First-principles data

At the MACE-MPA-0 (machine-learned potential) level, ordered Na0.5Li0.5Ta0.5Nb0.5O3 (#146) shows a bulk modulus B0 of 66 GPa. At the SevenNet-l3i5 (machine-learned potential) level, GaScAl2O6 (#8) shows a bulk modulus B0 of 149 GPa. At the MACE-MPA-0 (machine-learned potential) level, Co3Ti3SiGe2 (#174) shows a bulk modulus B0 of 181 GPa. According to DFT-PBE, ordered Si0.375Ge0.625 (#215) has a bulk modulus B0 of 71 GPa. According to PET-MAD-S 1.6 (machine-learned potential), Li2HCl (#166) has a bulk modulus B0 of 31 GPa. At the PET-OMat-S (machine-learned potential) level, MoB4 (Immm) shows a bulk modulus B0 of 248 GPa. At the DFT-PBEsol level, InGaAlP3 (Imm2) shows a bulk modulus B0 of 79 GPa. At the DFT-PBE level, NiCo2Ti3Si3 (#38) shows a bulk modulus B0 of 182 GPa. According to PET-OMAD-S (machine-learned potential), WGeSi (I4mm) has a bulk modulus B0 of 200 GPa. At the rVV10 level, GeSb2S2Te2 (#160) shows a bulk modulus B0 of 37 GPa. According to DFT-PBEsol, GaIn2P2As (Cm) has a bulk modulus B0 of 67 GPa. According to DFT-PBEsol, ordered SnS1.5Te0.5 (#166) has a bulk modulus B0 of 38 GPa. According to MACE-MPA-0 (machine-learned potential), SnKCsCl6 (#216) has a bulk modulus B0 of 7 GPa. According to DFT-PBE, ordered CdS0.25Se0.25Te0.5 (#25) has a bulk modulus B0 of 41 GPa. According to Stillinger-Weber (force field), Cd4HgTe2Se3 (Cm) has a bulk modulus B0 of 48 GPa. According to PET-MAD-S 1.6 (machine-learned potential), In5As3Sb2 (Cm) has a bulk modulus B0 of 50 GPa.